Computed values

We ran r2SCAN on interstitial B atom at a coherent twin interface on the (101̄1) plane of Ru (P6₃/mmc) and found that its Bader charge on B at the most stable fault site is -0.09 e, its distance between boron and its closest atom at the energetically most favorable site in the fault is 2.019 angstrom, its net atomic charge of B from Bader analysis, far from the fault is -0.12 e, its d_NN(B) far from the fault is 2.014 angstrom and its relaxation volume far from the fault is 8.6 Å³.
When As in place of one N atom 0.8 Å below the N-terminated ε-TaN(10-11) surface (optimized geometry has As off its nominal site) is calculated with rev-vdW-DF2 (remark: this method missed its lab check on pure metals), the substitution energy (As taken from gaseous AsH3 minus 3/2 H2, N returned to gaseous NH3 minus 3/2 H2) is 0.06 eV and the E_seg (vs. equivalent site 4.8 Å deep, negative when this site is preferred) is -4.61 eV.
We ran r²SCAN+rVV10 on initially clean monoclinic HfO₂(1̄11) with 6.9 O per nm² each replaced by 2 F (1.31 nm² supercell) and found that its ⟨q_Bader⟩ before modification, surface Hf sites taking up 2 added F is 2.69 e, its mean QTAIM (Bader) atomic charge of surface Hf in the modified surface, 2 added F attached is 2.76 e, its mean interatomic distance, prior to modification, along the Hf–O back bonds that stay intact, for surface Hf binding 2 added F is 2.139 angstrom and its average length of the unbroken Hf–O back bonds after surface modification, for surface Hf atoms with 2 added F attached is 2.129 angstrom.
When the gas-phase dissociative ionization e⁻ + SnH3(NMe2) → SnH2(NMe2) + H⁺ + 2 e⁻ is calculated with r²SCAN-D4//ωB97X-D3(BJ) (remark: not checked against measurements), the E_th (thermochemical, 0 K) is 16.39 eV.
When cubic zinc-blende Al₀.₆₇Sc₀.₃₃N with 4.17% of the cations substituted by In (stress-free, Al₃₀Sc₁₆In₂N₄₈ SQS supercell, one configuration) is calculated with r²SCAN+rVV10, the cell volume normalised by the number of cation sites is 23.63 Å³.
When CH₂/H/Si₀.₅Ge₀.₅(100)-(2×1) with 1 ML H, i.e. one H per surface dimer atom (coverage 0.82 per nm², reacted: CH3 (with H from the surface, on Si)) is calculated with r²SCAN+rVV10 (remark: not checked against measurements; one random arrangement of the alloy; other products may be lower), the reactive adsorption energy from the gas (negative if exothermic) is -4.78 eV.
We ran r²SCAN+rVV10 on the reaction Mo(CO)6 → Mo(CO)5* + CO* at a full inhibitor layer of hexafluoroacetylacetone (enol) (bound by Hhfac → C5HO2F6* + ½ H2; 2.0 per nm²) on clean tungsten (110) surface (surface cell area 1.48 nm²) (remark: not checked against measurements; the inhibitors move aside, over an unknown barrier) and found that its reaction energy from the separated reactants to the adsorbed products is -1.39 eV.
We ran ωB97M-V//ωB97X-D3(BJ) on the gas-phase dissociation TiF4(AsH3)⁺ (in loosely held pieces) → TiF3(AsH3) + F⁺ (remark: not checked against measurements) and found that its dissociation energy at 0 K is 13.33 eV.
When an O atom (neighbours Ga at 1.84 Å (which has 4 O), Ga at 1.84 Å (4 O), Zn at 2.21 Å (4 O); 2.7 Å from the defect) at an O vacancy holding one H (charge +1; as H on metal; the missing O was bonded to 1 In and 2 Ga; nearest metals Ga at 2.0 Å, In at 2.0 Å, Ga at 2.4 Å, Ga at 3.5 Å and Zn at 3.5 Å) in amorphous In-Ga-Zn-O (In:Ga:Zn = 2:3:1) is calculated with r²SCAN ΔSCF (remark: not checked against measurements; a learned potential made the glass; without the cell's charged background, about 0.2 eV higher per unit of positive charge), the O 1s BE shift vs. mean O BE of the defect-free film is -0.03 eV.
When P at the Σ5 (210)[001] symmetric tilt grain boundary in bcc Mo (one solute atom per 0.89 nm²) is calculated with PBEsol (remark: only its sign in r2SCAN was checked against measurements), the change in Griffith work of interfacial separation per solute atom (Rice-Wang, negative if embrittling), solute kept at the site where cleavage finds it is -0.49 eV.
We ran HISS on V(Si)–Al(Si) in diamond cubic Si (Fd3̄m) (net magnetization 2 μB (q = -1), 1 μB (q = -2)) (remark: the spin is unsure; it has rearranged away from the named sites; such values missed their lab check) and found that its Franck–Condon relaxation energy in charge state -1 after a vertical transition from charge state -2 is 0.17 eV and its Franck–Condon relaxation energy in charge state -2 after a vertical transition from charge state -1 is 0.32 eV.
When cyclo[C(CHCH₃)CCHCHCH]* -> cyclo[C(CCH₃)CCHCHCH]* + H* on Si-terminated NiSi₂(111) is calculated with optB88-vdW//rev-vdW-DF2 (remark: not checked against measurements), the energy change of the surface reaction, each species adsorbed on its own is 0.44 eV.
When a surface Ti atom (bonded to 5 N, and to O of the adsorbate; level with the adsorbate-free surface's top heavy atom) beside intact adsorbed N2O on bare TiN(100) (coverage 0.86 per nm²) is calculated with r²SCAN ΔSCF on r²SCAN+rVV10 geometries (remark: its lab check passed, but had no case like this; its calibration, in a metal, may not carry over; at best metastable, as a reacted form is lower), the Ti 2p3/2 binding energy (referenced to the Fermi level, calibrated to one measured line) is 455.13 eV.
We ran a mean-field microkinetic model on r²SCAN+rVV10//rev-vdW-DF2 (worse than guessing on published processes) on IrSi thermal ALD (IrCl₃ → SiH₂Cl₂ pulse sequence) on IrSi(011) (Si-terminated, b < a < c) (doses: 10 Pa for 2 s then 100 Pa for 10 s, with 5 s purges) (remark: this model missed its lab check; growth from the precursor alone may be false; some by-products' volatility is assumed; saturation is unsure, as dense layers rebuild the surface; unlimited, CVD-like growth from an endless supply of gas, off the film's composition; not yet steady) and found that its net growth per cycle (GPC) of Ir at 200 °C is 0.25 atoms/nm² and its net growth per cycle (GPC) of Si at 200 °C is 0.00 atoms/nm².
We ran r2SCAN on an O atom (bonded to 2 In and 2 Zn; 3.21 Å from the defect) at an O vacancy (charge 0; the missing O was bonded to 2 In and 2 Zn; nearest metals Zn at 1.6 Å, Zn at 1.8 Å, In at 1.9 Å, In at 2.8 Å and Zn at 2.9 Å) in amorphous ternary oxide containing indium and zinc in a mole ratio of 1 to 3 (remark: such values missed their lab check; a learned potential made the glass) and found that its ¹⁷O quadrupolar coupling constant C_Q is -2.33 MHz and its quadrupolar asymmetry is 0.89.
When the gas-phase reaction WO2(OH)2 → WO2(OH) + OH is calculated with a collision-limit estimate on r²SCAN-D4//PBE0-D3(BJ) (remark: not checked against measurements), the upper-bound log10 k(p→∞) at 200 °C, with k in s⁻¹ is -35.7, the upper-bound log10 k(p→∞) at 300 °C, with k in s⁻¹ is -26.2 and the upper-bound log10 k(p→∞) at 400 °C, with k in s⁻¹ is -19.6.
We ran HSE06 on the point defect P(O) in monoclinic Ga₂O₃ (most stable configuration of each charge state) (remark: its two charges lie on unlike sites or axes; not checked against measurements) and found that its (1+/1−) defect level above the top of the valence band is 3.15 eV, its dε(+1/-1)/dP, referenced to the VBM is -3 meV/GPa and its pressure coefficient of the (+1/-1) transition level relative to the conduction band, as depth below the CBM is 49 meV/GPa.
When a Ga atom (bonded to 4 O at 1.79 to 1.88 Å) in amorphous Ga-Zn oxide (Ga:Zn = 2:1) (defect-free, quenched sample 2) is calculated with HSE06 on r²SCAN geometries (remark: such values missed their lab check; a learned potential made the glass), the ⁷¹Ga quadrupole coupling constant (C_Q) is 19.6 MHz.
We ran r²SCAN ΔSCF on r²SCAN+rVV10 geometries on a Ga atom (in C2H6GaO; bonded to C and O, and to 2 O of the surface) of the adsorbed product of the step O-GaEt2* + H2O → O-GaEt(OH)* + C2H6 (earlier: GaEt3 binds at O-H and loses Et as C2H6) on amorphous InGaZnO₄ with a surface OH density of 6.9 nm⁻² (0.86 nm⁻² coverage) (remark: not checked against measurements; one small patch, and a learned potential made the glass; the surface is metastable, as it has a lower form; the product may have lower forms) and found that its core-level Ga 2p3/2 binding-energy shift (relative to Ga bonded to 3 C in gaseous GaEt3) is -0.44 eV, its initial-state part of the Ga 2p3/2 shift (relative to Ga bonded to 3 C in gaseous GaEt3) is 0.16 eV and its final-state (screening) part of the Ga 2p3/2 shift (relative to Ga bonded to 3 C in gaseous GaEt3) is -0.60 eV.
When the gas-phase dissociation InCl3(OMe2)⁻ → InCl2(OMe2)⁻ + Cl is calculated with ωB97M-V//ωB97X-D3(BJ) (remark: not checked against measurements), the dissociation energy at 0 K is 2.68 eV.
We ran PBE0-D3(BJ)/SMD//B3LYP-D4 on Ta–N bond cleavage in TaO(OH)₂-NHTaO(OH)₂ (a cluster model of an oxidized tantalum nitride surface) by H₃PO₄ in aqueous solution (3 additional explicit waters, etchant concentration 1 mol L⁻¹, via initial coordination of the entering ligand to the metal, not the lowest route located) (remark: this method missed its lab check; the metal has fewer neighbors than in many solids, so may react far more easily than its film; the metal may hold too few waters; ωB97M-V's barriers on metals are below measured ones; forms with a further bridge, which can be much lower, were left out) and found that its Gibbs free energy barrier at 25 °C (largest rise from the reactants or any preceding minimum) is 60.6 kJ mol⁻¹.
We ran r²SCAN on r²SCAN+rVV10 geometries on a Sb atom (in C6H19N3Sb; bonded to 3 N, and to O of the surface) of reacted Sb(NMe2)3 (turned into C6H19N3Sb (with H from the slab, on O)) on α-cristobalite SiO2(101) with 4.9 single silanols per nm² (coverage 0.61 per nm²) (remark: other products may be lower) and found that its net Bader charge of the antimony atom in the ground state is 1.72 e.
We ran HSE06 on F interstitial in 2:1:1 (In:Ga:Zn) amorphous In-Ga-Zn oxide (at a site where it rests at charge -1 as a fluoride ion, with F bonded to In at 2.17 Å, Zn at 2.46 Å, In at 2.48 Å, In at 2.56 Å, Fermi level at the conduction band minimum, against ½F2) (remark: a learned potential made the glass; not checked against measurements; one site in one model) and found that its formation energy in charge state -1 is -3.06 eV.
When Cu₃Al intermetallic (Pmmn) (off-stoichiometric with 0.2 at% extra Cu, axes chosen so that a < b) is calculated with r²SCAN + dilute-defect thermodynamics (remark: this method missed its lab check on diffusion in compounds; a lower path may exist), the effective activation energy for diffusion along c via the Al antisite-vacancy pair at 300 °C (formation + migration) is 2.69 eV, the effective activation energy for diffusion along c via the Cu antisite-vacancy pair at 300 °C (formation + migration) is 2.11 eV and the effective activation energy for divacancy-mediated diffusion along the c axis at 300 °C (formation + migration) is 3.23 eV.
When As on Ga's site at the coherent twin boundary on (111) in GaP (F-43m) (a rotation twin, charge 0) is calculated with r²SCAN (VASP), the relaxation volume far from the fault is 9.0 Å³.
When the gas-phase dissociative electron attachment e⁻ + BiOF → BiF + O⁻ is calculated with CCSD(T)//ωB97X-D3(BJ) (remark: not checked against measurements), the E_th (thermochemical, 0 K) is 2.31 eV.
We ran LAK on r²SCAN geometries on an O atom (bonded to 2 In and 2 Ga; 3.79 Å from the defect) at interstitial H (charge -1; as a hydroxyl; nearest metals Ga at 2.5 Å, Ga at 2.5 Å, In at 2.5 Å, In at 2.6 Å and In at 2.7 Å) in amorphous ternary oxide containing indium and gallium in a mole ratio of 3 to 1 (remark: such values missed their lab check; a learned potential made the glass; metals trap two of the electrons, and in HSE06 such forms are almost never as stable as charge +1) and found that its ¹⁷O quadrupolar coupling constant C_Q is -2.87 MHz.
We ran transition-state theory on r²SCAN+rVV10 on the reaction As-Se + H2O → As-OH + H-Se of one molecule with one As-Se bond in non-crystalline As₂Se₃ (one scissile bond of 2.52 Å selected for a low-lying transition state, with 3 Se around the target As and 2 As around the leaving Se, whose other bond is at 87° to it) (remark: not checked against measurements; a learned potential made the glass; no tunnelling or back reaction) and found that its log10 prefactor (s⁻¹, incl. ZPE term, 25 °C) is 14.0, its log₁₀ of the elementary-step rate constant in s⁻¹ once the molecule has reached the bond, at 400 °C is 7.8, its log10 prefactor (s⁻¹, incl. ZPE term, 400 °C) is 12.6, its log₁₀ of the elementary-step rate constant in s⁻¹ once the molecule has reached the bond, at 900 °C is 9.4 and its log10 prefactor (s⁻¹, incl. ZPE term, 900 °C) is 12.2.
When the point defect Pᵢ in ordered Hf₀.₅Zr₀.₅O₂ (P1̄) (alloy with an ordered atomic arrangement) is calculated with r²SCAN with HSE06 band edges (remark: a lower state may be missing; an unsure finite-size correction; the host's gap may be too narrow), the (5+/3+) defect level above the top of the valence band is 1.80 eV and the (5+/3+) defect level below the bottom of the conduction band is 3.58 eV.
We ran r²SCAN-D4/SMD//B3LYP-D4 on H₃PO₄-promoted Si–N bond cleavage by H2O in aqueous solution at a Si(OH)-NH corner of the silicon nitride model cage Si₄(NH)₆ (H on the other corners) (associative pathway, 3 additional explicit waters, etchant concentration 1 mol/L) (remark: this method missed its lab check; in ωB97M-V/SMD it lies below a neighboring minimum, so is no barrier from that side) and found that its G(TS6, Si-N breaking) − G(separated reactants) at 25 °C is -22.6 kJ mol⁻¹.
When a Si dangling bond (backed by three C) near the interface of nitrided SiO2 on the polar faces of 4H-SiC (0.7 Å into the 4H-SiC from interface 1, the Si face, (0001), of 4H-SiC against nitrided SiO2, total charge +1, reaction: Si-H → bare Si + H in a nearby bond) is calculated with HSE06 (remark: one path at one site in one model; this method missed its lab check), the reverse barrier is 0.08 eV.
We ran PBE0-D3(BJ) on gaseous SiMe3(OEt) and found that its Si-C bond length (central atom to ligand) is 1.870 angstrom, its Si-O bond length (central atom to ligand) is 1.655 angstrom, its IAO charge on the central Si is 1.39 e and its Bader charge of the central Si atom is 2.97 e.